{"compound": "otherwise H-covered Si(110)", "system": "reaction H2Se(g) → SeH* + H* (dissociative adsorption) at two bonded surface atoms (bare Si and bare Si), 1.25 nm² cell", "method": "r2SCAN+rVV10", "zero-point vibrational energy (ZPVE) correction to the barrier height, measured from the adsorbed state [eV]": -0.05, "zero-point energy correction to the transition-state energy relative to the separated reactants [eV]": 0.02, "ZPE(adsorbed state before reaction) − ZPE(separated reactants) [eV]": 0.07, "difference in zero-point energy between the product and the separated reactants (product minus reactants) [eV]": 0.09}
{"compound": "bare Ge0.875Sn0.125(001)-2×1 surface, epitaxially strained to germanium (−1.9%)", "system": "reaction PH3(g) → PH2* + H* (dissociative adsorption) at the two atoms of one dimer (bare Ge and bare Ge), 2.56 nm² simulation cell", "method": "r2SCAN+rVV10", "remark": "one random arrangement of the alloy", "zero-point vibrational energy (ZPVE) correction to the barrier height, measured from the adsorbed state [eV]": -0.11, "zero-point energy correction to the transition-state energy relative to the separated reactants [eV]": -0.02, "ZPE(adsorbed state before reaction) − ZPE(separated reactants) [eV]": 0.09, "difference in zero-point energy between the product and the separated reactants (product minus reactants) [eV]": 0.04}
{"compound": "Si0.5Ge0.5(100)-(2×1), with one H on each dimer atom", "system": "etch step (*Ge)2(*GeH)SiH + HCl(g) → (*Ge)2SiHCl + *GeH2 (HCl breaking the Si-Ge dimer bond), 1.22 nm² cell, Si site starting with one 1.49 Å bond to H and 2.38, 2.39 and 2.44 Å bonds to Ge", "method": "r2SCAN+rVV10", "remark": "one random arrangement of the alloy", "ΔZPE of activation from the adsorbed state [eV]": -0.04, "zero-point energy correction to the transition-state energy, relative to the separated reactants [eV]": -0.03, "ZPE correction to E_ads before reaction [eV]": 0.01, "reaction ZPE change, ΔZPE_rxn (product minus separated reactants) [eV]": 0.06}
{"compound": "amorphous SiO2 with an OH coverage of 4.1 nm⁻²", "system": "etch step (*O)3Si(OH) + HCl(g) → (*O)2SiCl(OH) + *OH (HCl breaking the Si-O back bond), Si site, starting Si-O bonds (Å): 1.60, 1.63, 1.64, 1.64, cell 1.45 nm²", "method": "r2SCAN+rVV10", "remark": "one patch of a glass that a learned potential made; one site of one small amorphous model; the surface is metastable, as it has a lower form", "ΔZPE of activation from the adsorbed state [eV]": 0.02, "zero-point energy correction to the transition-state energy, relative to the separated reactants [eV]": 0.07, "ZPE correction to E_ads before reaction [eV]": 0.05, "reaction ZPE change, ΔZPE_rxn (product minus separated reactants) [eV]": 0.13}